Calculated properties

formula; space group; functional; result
ZrCu2Ga; P63/mmc, #194; r2SCAN; enthalpy of formation -0.37 eV/atom
MgZnTiSnO6; R3; MACE-MPA-0 (machine-learned potential); enthalpy of formation -2.37 eV/atom
Cs2TeBr4I2; I4/mmm, #139; HSE06; cell volume per atom 42.3 A^3/atom
Na2ZnPbSeS3; Cm, #8; r2SCAN; "crystal density 3.869 g/cm^3; average nearest-neighbor distance 2.478 Å; lattice constant a 8.007 Å; lattice constant b 7.894 Å; c-axis lattice parameter 7.728 Å; β (conventional cell) 119.8 deg"